First-principles data

compound; space group; functional; density [g/cm³]; energy above competing phases [meV/atom]; cohesive energy [eV/atom]
SnSrNa₂I₆; P2₁/m, #11; DFT-r2SCAN; 3.40; 29; 2.79